Calculated properties

Task: estimate the PET-OMat-S (machine-learned potential) result for MgAg3ZnGa (space group P21/m).
Answer: bulk modulus 71 GPa

Q: What does DFT (r2SCAN) give for the Biᵢ (q = 0) defect in BaPd₂Bi₃ (space group R3̄m) (24-atom cell)?
A: The density of states within about 0.4 eV of the Fermi level is 0.313 states/eV per atom.

Task: estimate the HISS result for the (110) surface of Sc₅Ag₄Zn (space group P4/mmm) (4.8 Å film).
Answer: computed band gap 0.0 eV

Q: What does WC give for the (001) surface of IrNi (space group I41/amd) (11.2 Å film) (remark: doubtful: it includes the strain energy of another functional's geometry)?
A: The surface energy is 3.2 J/m2.